First-principles data

compound	symmetry	theory	result
hexagonal Ti-Pd-In-Ga compound Ti<sub>2</sub>Pd<sub>2</sub>InGa	P-6m2	r2SCAN	V<sub>zz</sub>(Ti) -4.10 ×10²¹ V/m²; EFG asymmetry parameter η at the Ti site 0.02; unsigned quadrupole coupling constant (QCC) of Ti 24.5 MHz; Ti NQR frequency ν<sub>NQR</sub> (highest line) 5.25 MHz; V<sub>zz</sub>(In) 14.4 ×10²¹ V/m²; EFG asymmetry parameter η at the In site 0.00
SrPb3Se4	I4/mmm	HSE06	computed VBM–CBM gap 1.10 eV